Calculated properties

crystal, space group, functional, remark, alloy formation enthalpy from the Fm-3m parent compounds ScN and TiN [meV/atom]
ScTiN2, P4/mmm, GGA-PBEsol, doubtful: it includes the strain energy of another functional's geometry, 23.92